DFT results

When DB_N (Si–N–Si site) in the vicinity of the SiO₂-on-Si₃N₄ interface (at a depth of 3.7 Å in amorphous Si₃N₄ from interface 2) is calculated with TASK (remark: one site in one model; shallow levels aren't counted; the defect moves or rebonds away from this site), the stable charge with the Fermi level at the VBM of amorphous Si3N4 is 2 e and the stable charge with the Fermi level at the CBM of amorphous Si3N4 is -1 e.